{"formula": "Bi2Au3K2Fr", "sg": "R-3m, No. 166", "xc": "GAM", "single-crystal elastic constant C33 [GPa]": 20.31, "single-crystal elastic constant C44 [GPa]": 11.03, "Poisson's ratio (Hill)": 0.280, "longitudinal acoustic velocity (polycrystalline average) [km s⁻¹]": 1.827, "transverse elastic wave velocity in the polycrystal [km s⁻¹]": 1.010, "θ_D from elastic constants [K]": 99.92}
{"formula": "AlCuSc2", "sg": "P4/mmm, No. 123", "xc": "DFT (LDA)", "single-crystal elastic constant C33 [GPa]": 124.1, "single-crystal elastic constant C44 [GPa]": 75.93, "Poisson's ratio (Hill)": 0.280}
{"formula": "InCuPt2", "sg": "P4/mmm, No. 123", "xc": "DFT (r2SCAN)", "single-crystal elastic constant C33 [GPa]": 251.9, "single-crystal elastic constant C44 [GPa]": 80.77, "Poisson's ratio (Hill)": 0.340, "longitudinal acoustic velocity (polycrystalline average) [km s⁻¹]": 4.301, "transverse elastic wave velocity in the polycrystal [km s⁻¹]": 2.118, "θ_D from elastic constants [K]": 284.2}
{"formula": "ZnCaBa", "sg": "P4/mmm, No. 123", "xc": "hybrid DFT (HSE06)", "single-crystal elastic constant C33 [GPa]": 26.98, "single-crystal elastic constant C44 [GPa]": 11.34, "Poisson's ratio (Hill)": 0.219}
{"formula": "Al3AuY3Ge2", "sg": "P-62m, No. 189", "xc": "DFT (PBEsol)", "single-crystal elastic constant C33 [GPa]": 175.1, "single-crystal elastic constant C44 [GPa]": 73.88, "Poisson's ratio (Hill)": 0.280, "longitudinal acoustic velocity (polycrystalline average) [km s⁻¹]": 4.880, "transverse elastic wave velocity in the polycrystal [km s⁻¹]": 2.699, "θ_D from elastic constants [K]": 330.9}
{"formula": "RhMnHf2", "sg": "P4/mmm, No. 123", "xc": "DFT (PBEsol)", "single-crystal elastic constant C33 [GPa]": 335.1, "single-crystal elastic constant C44 [GPa]": 66.36, "Poisson's ratio (Hill)": 0.316, "longitudinal acoustic velocity (polycrystalline average) [km s⁻¹]": 4.720, "transverse elastic wave velocity in the polycrystal [km s⁻¹]": 2.450, "θ_D from elastic constants [K]": 324.7}
{"formula": "Al6AuLa2Ge4", "sg": "R-3m, No. 166", "xc": "DFT (PBEsol)", "single-crystal elastic constant C33 [GPa]": 139.2, "single-crystal elastic constant C44 [GPa]": 45.91, "Poisson's ratio (Hill)": 0.270, "longitudinal acoustic velocity (polycrystalline average) [km s⁻¹]": 5.028, "transverse elastic wave velocity in the polycrystal [km s⁻¹]": 2.825, "θ_D from elastic constants [K]": 338.9}
{"formula": "AgK2Cs3Sb2", "sg": "R-3m, No. 166", "xc": "DFT (PBEsol)", "single-crystal elastic constant C33 [GPa]": 38.49, "single-crystal elastic constant C44 [GPa]": 5.12, "Poisson's ratio (Hill)": 0.274, "longitudinal acoustic velocity (polycrystalline average) [km s⁻¹]": 2.477, "transverse elastic wave velocity in the polycrystal [km s⁻¹]": 1.381, "θ_D from elastic constants [K]": 133.8}
{"formula": "Zn3HgSe2Te2", "sg": "R3m, No. 160", "xc": "DFT (PBEsol)", "single-crystal elastic constant C33 [GPa]": 97.45, "single-crystal elastic constant C44 [GPa]": 18.31, "Poisson's ratio (Hill)": 0.326}
{"formula": "Ga4PtIr3", "sg": "P4/mmm, No. 123", "xc": "DFT (PBEsol)", "single-crystal elastic constant C33 [GPa]": 274.8, "single-crystal elastic constant C44 [GPa]": 42.26, "Poisson's ratio (Hill)": 0.380, "longitudinal acoustic velocity (polycrystalline average) [km s⁻¹]": 4.446, "transverse elastic wave velocity in the polycrystal [km s⁻¹]": 1.958, "θ_D from elastic constants [K]": 272.9}
{"formula": "Al8RhY2", "sg": "P4/mmm, No. 123", "xc": "hybrid DFT (HSE06)", "single-crystal elastic constant C33 [GPa]": 195.6, "single-crystal elastic constant C44 [GPa]": 74.34, "Poisson's ratio (Hill)": 0.188}
{"formula": "Zr3S2Te4", "sg": "P3m1", "xc": "rVV10", "single-crystal elastic constant C33 [GPa]": 41.20, "single-crystal elastic constant C44 [GPa]": 11.08, "Poisson's ratio (Hill)": 0.252}
{"formula": "Ru4MoTi5", "sg": "P4/mmm, No. 123", "xc": "DFT (PBEsol)", "single-crystal elastic constant C33 [GPa]": 398.2, "single-crystal elastic constant C44 [GPa]": 82.85, "Poisson's ratio (Hill)": 0.308, "longitudinal acoustic velocity (polycrystalline average) [km s⁻¹]": 6.423, "transverse elastic wave velocity in the polycrystal [km s⁻¹]": 3.382, "θ_D from elastic constants [K]": 463.1}
{"formula": "In2AuNi2", "sg": "P4/mbm, No. 127", "xc": "DFT (PBEsol)", "single-crystal elastic constant C33 [GPa]": 127.1, "single-crystal elastic constant C44 [GPa]": 66.08, "Poisson's ratio (Hill)": 0.369, "longitudinal acoustic velocity (polycrystalline average) [km s⁻¹]": 3.968, "transverse elastic wave velocity in the polycrystal [km s⁻¹]": 1.807, "θ_D from elastic constants [K]": 242.2}
{"formula": "CuYP", "sg": "I41md, No. 109", "xc": "DFT (PBEsol)", "single-crystal elastic constant C33 [GPa]": 255.1, "single-crystal elastic constant C44 [GPa]": 78.50, "Poisson's ratio (Hill)": 0.235, "longitudinal acoustic velocity (polycrystalline average) [km s⁻¹]": 6.179, "transverse elastic wave velocity in the polycrystal [km s⁻¹]": 3.637, "θ_D from elastic constants [K]": 466.4}
{"formula": "AgZrHf", "sg": "P4/mmm, No. 123", "xc": "DFT (PBEsol)", "single-crystal elastic constant C33 [GPa]": 152.2, "single-crystal elastic constant C44 [GPa]": 73.39, "Poisson's ratio (Hill)": 0.317, "longitudinal acoustic velocity (polycrystalline average) [km s⁻¹]": 4.230, "transverse elastic wave velocity in the polycrystal [km s⁻¹]": 2.190, "θ_D from elastic constants [K]": 267.8}